First-principles data

When substitutional nitrogen on the phosphorus site in zinc-blende aluminium phosphide (F-43m, #216) (neutral, 1e20 defects/cm³) is calculated with HSE06 (partly with r2SCAN force constants) + T-matrix and Boltzmann transport (remark: the same calculation in r2SCAN missed its lab check), the κph at 300 K for a 20 nm phonon-boundary scattering length is 11.3 W m-1 K-1, the κph at 300 K for a 100 nm phonon-boundary scattering length is 24.8 W m-1 K-1 and the κph at 300 K for a 1000 nm phonon-boundary scattering length is 48.2 W m-1 K-1.
We ran scalar-relativistic MP2 on an isolated neutral Rb–Ba atom pair (lowest electronic state found, spin-unrestricted) (remark: unlike r2SCAN's) and found that its number of spin-up minus spin-down electrons with the atoms 0.6 Å apart is 3 and its number of spin-up minus spin-down electrons with the atoms 1.5 Å apart is 1.
We ran optB88-vdW on rev-vdW-DF2 geometries on an ordered monolayer of the thiol C10H5F17S (R-SH → RS* + H*, R = 1H,1H,2H,2H-perfluorodecyl, H* on a surface anion) on bare α-Al2O3(0001) slab (3.41 molecules per nm², 2 per cell) (remark: not checked against measurements) and found that its reaction energy per molecule relative to the uncoated surface and gas-phase molecules (negative = favorable) is -2.73 eV.
We ran LAK on r2SCAN geometries on an O atom (of a hydroxyl; neighbours In at 2.19 Å (which has 6 O), In at 2.27 Å (5 O); H at 0.981 Å; 0.98 Å from the defect) at interstitial H (charge -1; as a hydroxyl; nearest metals Ga at 2.4 Å, In at 2.5 Å, In at 2.7 Å, In at 2.9 Å and In at 3.1 Å) in amorphous InGaZnO4 (remark: such values missed their lab check; a learned potential made the glass; metals trap two of the electrons, and in HSE06 such forms are almost never as stable as charge +1; includes a lasting rearrangement of the glass) and found that its ¹⁷O NMR quadrupolar coupling parameter C_Q is -5.81 MHz and its ηQ is 0.43.
We ran r2SCAN-D4//ωB97X-D3(BJ) on gas-phase ligand exchange between AlF3 and AlH3 to form AlHF2 and AlH2F (remark: not checked against measurements) and found that its reaction enthalpy ΔHr (298 K) is -21.8 kJ mol⁻¹.
We ran r2SCAN+rVV10 on rescaled r2SCAN geometries on interstitial fluorine in nickel monosilicide (Pnma, #62) (under 1 bar each of HF and H2, if no compound forms) (remark: not checked against measurements) and found that its base-10 logarithm of the solid solubility of fluorine at 100 °C in atoms per matrix atom is -49.1, its base-10 logarithm of the solid solubility of fluorine at 400 °C in atoms per matrix atom is -29.2 and its base-10 logarithm of the solid solubility of fluorine at 800 °C in atoms per matrix atom is -19.8.
We ran r2SCAN with HSE06 band edges on substitutional ruthenium on the silicon site in sinoite (disilicon dinitride oxide) (remark: less sure for a partly filled d or f shell; the host's gap may be too narrow) and found that its (+/0) CTL above the VBM is 1.78 eV, its donor ionization energy (+/0) is 4.84 eV, its acceptor ionization energy (0/-) is 3.77 eV and its (0/-) CTL below the CBM is 2.85 eV.
When Rh thermal ALD on Rh(111) with Rh(CH2CHCH2)(CO)2 as the precursor and O2 as the co-reactant (doses: 10 Pa for 2 s then 100 Pa for 10 s, with 5 s purges) is calculated with a mean-field microkinetic model on optB88-vdW//rev-vdW-DF2 (worse than guessing on published processes) (remark: this model missed its lab check; the model has no sink for the precursor's carbon, so any that stays limits growth), the lowest deposition temperature within the ALD window, scanned from 50 to 400 °C is 175 °C.